{"formula": "CaCu2Se2", "sg": "P-3m1, #164", "xc": "DFT (PBEsol)", "ΔE_f [eV/atom]": -0.84}